First-principles data

According to HSE06, epsilon-trinickel nitride has an average volume per atom of 9.6 Å3/atom. According to PET-OMat-S (machine-learned potential), WMoGe4 (P4/mmm) has an average volume per atom of 15.4 Å3/atom. At the PBEsol level, Lu2CN2O2 (P63/mmc) shows a formation energy from the elements of -2.22 eV atom⁻¹. At the SevenNet-0 (machine-learned potential) level, Cu2Ga2SO3 (Cm) shows a formation energy from the elements of -1.02 eV atom⁻¹. According to PBEsol, HfCu2 (P6/mmm) has an average DOS within approximately ±0.2 eV of the Fermi level of 0.480 states/eV per atom and an average vF of 4.526 10⁵ m/s. According to LDA, Al3Sn (Pm-3m) has a formation energy from the elements of 0.16 eV atom⁻¹. At the PBEsol level, Sc2SeTe (P63/mmc) shows an average volume per atom of 22.2 Å3/atom. At the PET-OMat-S (machine-learned potential) level, InAl3SbAs3 (P3m1) shows a lowest Γ-point phonon frequency excluding acoustic modes (imaginary reported as negative) of 36.20 1/cm. According to r²SCAN, Ba2CuO2I (R-3m) has a mass density of 4.942 g/cm3, a mean nearest-neighbour (NN) spacing of 2.371 Å, a lattice constant a of 4.347 Å, a unit-cell parameter c of 30.61 Å and a ⟨d⟩ from the Cu site to its 2 NNs of 1.797 Å. According to PBE0, lanthanum zirconium oxide (La2Zr2O7) (Fd-3m) has a calculated electronic band gap of 6.40 eV. According to PBEsol, Rb4AuHCl2 (P2/m) has a conduction-band effective mass of 0.46 m_e. At the TM level, Al5NAs4 (Imm2) (on the lattice of Ga5NAs4) (remark: doubtful: the gap is so narrow that the bands may be crossed or inverted) shows a calculated direct band gap of 0.234 eV. At the MACE-MPA-0 (machine-learned potential) level, InGaTe2 (I4/mcm) (-1.5% uniaxial strain parallel to [100]) (remark: without LO-TO splitting) shows a highest-frequency Γ mode without LO–TO splitting of 210 1/cm. According to r²SCAN, AgAlSiSe4 (I-4) (+2% uniaxial deformation along [001], cell otherwise fixed) has a strain energy per atom of 1.624 meV per atom and an applied uniaxial stress (σ > 0 for tension) of 1.048 GPa. According to r2SCAN+rVV10, LaAl2Si2 (P-3m1) (biaxially strained by +2% in the (0001) plane) has an average DOS within approximately ±0.2 eV of the Fermi level of 0.355 states/eV per atom, a strain energy per atom of 6.598 meV per atom and a mean in-plane stress (negative in compression) of 2.383 GPa. At the HSE12s level, wolframite-type scandium orthotantalate (P2/c) (biaxially strained by +1.5% in the (010) plane, cell otherwise fixed) shows a lowest Γ-point phonon frequency excluding acoustic modes (imaginary reported as negative) of 117.6 1/cm. At the EAM (force field) level, Zr2MoAu (Fm-3m) (remark: without LO-TO splitting) shows a highest-frequency Γ mode without LO–TO splitting of 183 1/cm. At the PBEsol level, NbRuNiAl (I-4m2) (P = 6 GPa) shows an average DOS within approximately ±0.2 eV of the Fermi level of 0.635 states/eV per atom and an average vF of 2.365 10⁵ m/s. At the PET-OMat-S (machine-learned potential) level, InGa3Al2P6 (P3m1) (remark: without LO-TO splitting) shows a highest-frequency Γ mode without LO–TO splitting of 443 1/cm. At the PBEsol level, In2B3P5 (Imm2) (in the Ga2B3P5 lattice) shows an average DOS within approximately ±0.2 eV of the Fermi level of 0.068 states/eV per atom. According to HSE06, AgInGa4S4Se4 (P-42m) ([110]–[001] shear strain: +2.25%) has a calculated electronic band gap of 1.32 eV. At the PET-MAD-S 1.6 (machine-learned potential) level, anatase (titanium(IV) oxide) (biaxially strained by +2% in the (100) plane, cell otherwise fixed) shows a strain energy per atom of 10.48 meV per atom and a mean in-plane stress (negative in compression) of 7.107 GPa. According to PBEsol, SrAuAg (P-6m2) has a ΘD (elastic) of 167.1 K. At the r²SCAN level, TaPd2Ni (P4/mmm) shows a formation energy from the elements of -0.21 eV atom⁻¹. At the PBEsol level, PtSTe (F-43m) shows a formation energy from the elements of -0.38 eV atom⁻¹. According to PBEsol, Pb2AlTaO6 (Fm-3m) has an average volume per atom of 12.0 Å3/atom. At the r2SCAN+D3(BJ) level, KGe2H3O5 (P1) (remark: doubtful: it includes the strain energy of another functional's geometry) shows a formation energy from the elements of -1.26 eV atom⁻¹. At the PET-MAD-S 1.6 (machine-learned potential) level, BeCdSeTe (Pmm2) (biaxially strained by +0.5% in the (100) plane) (remark: without LO-TO splitting) shows a highest-frequency Γ mode without LO–TO splitting of 458 1/cm. According to LDA, HfSnS2Se2 (P-3m1) (biaxially strained by -0.5% in the (0001) plane) has an average volume per atom of 22.2 Å3/atom. According to r2SCAN+D3(BJ), NaAgO2 (C2/c) has an average volume per atom of 14.4 Å3/atom. According to r2SCAN+rVV10, Mg3VO4 (P2/c) has a largest single-site spin moment (m_max) of 2.279 μ_B. According to PBEsol, BaO (P63/mmc) (at 2 GPa) has an average volume per atom of 23.6 Å3/atom.